formula	symmetry	system	theory	result
cubic BaSrPdTiO6	F-43m	-	DFT-r2SCAN	theoretical VBM–CBM gap 0.98 eV
monoclinic Co5Ge	C2/m	-	DFT-r2SCAN	bulk modulus 196 GPa
tetragonal Cd4BeS5	I-4	-	DFT-HSE06	theoretical E_g (direct) 2.64 eV; theoretical band gap with SOC 2.61 eV
RhTe2	Pnma	(001) surface	RPBE	DFT-RPBE adsorption energy E_ads of H 0.01 eV; adsorption energy of CH3 calculated with the RPBE functional 0.61 eV; RPBE-calculated ΔE_ads(H) − ΔE_ads(CH3) -0.60 eV
monoclinic K2C2O4·H2O	C2/c	-	r2SCAN+rVV10	self-trapping energy of the hole polaron 1.25 eV; position of the hole polaron level relative to the valence band edge 3.24 eV
Mn15RuN16	Im-3m	-	DFT-r2SCAN	ρ_calc 6.48 g/cc; decomposition energy (negative if stable) 39 meV/atom; cohesive energy per atom 4.62 eV atom⁻¹; N(E_F) 0.31 per eV per atom
rhombohedral Cu2Mn4Ta4O15	R-3c	-	r2SCAN+U	maximum local magnetic moment 4.14 μ_B; magnetisation μ_0M 0.00 T; energy of the lowest non-ferromagnetic order relative to the ferromagnetic state -22 meV per magnetic atom
(0001) trigonal Pd3Cu3Zn2Al4 surface	P-3m1	-	DFT-r2SCAN	surface energy 1.48 J m⁻²